{"formula": "gas-phase reaction V(NtBu)I3 → V(NtBu)I2 + I", "xc": "a collision-limit estimate on ωB97M-V//PBE0-D3(BJ)", "remark": "not checked against measurements; unsure, as CCSD(T) disagrees", "upper-limit estimate of log10(k∞ / s⁻¹) at T = 200 °C": -0.7, "upper-limit estimate of log10(k∞ / s⁻¹) at T = 300 °C": 2.6, "upper-limit estimate of log10(k∞ / s⁻¹) at T = 400 °C": 4.9}
{"formula": "the gas-phase reaction TaF4Br → TaF3Br + F", "xc": "a collision-limit estimate on CCSD(T)//PBE0-D3(BJ)", "remark": "not checked against measurements", "upper-limit estimate of log10(k∞ / s⁻¹) at T = 200 °C": -45.2, "upper-limit estimate of log10(k∞ / s⁻¹) at T = 300 °C": -34.2, "upper-limit estimate of log10(k∞ / s⁻¹) at T = 400 °C": -26.5}
{"formula": "the gas-phase reaction [Sc(iPr)3]2 → 2 Sc(iPr)3", "xc": "a collision-limit estimate on ωB97M-V//PBE0-D3(BJ)", "remark": "not checked against measurements", "upper-limit estimate of log10(k∞ / s⁻¹) at T = 200 °C": 0.3, "upper-limit estimate of log10(k∞ / s⁻¹) at T = 300 °C": 3.9, "upper-limit estimate of log10(k∞ / s⁻¹) at T = 400 °C": 6.5}
{"formula": "gas-phase reaction Pt(CO)2 → Pt(CO) + CO", "xc": "a collision-limit estimate on CCSD(T)//PBE0-D3(BJ)", "remark": "not checked against measurements", "upper-limit estimate of log10(k∞ / s⁻¹) at T = 200 °C": -4.0, "upper-limit estimate of log10(k∞ / s⁻¹) at T = 300 °C": -0.3, "upper-limit estimate of log10(k∞ / s⁻¹) at T = 400 °C": 2.2}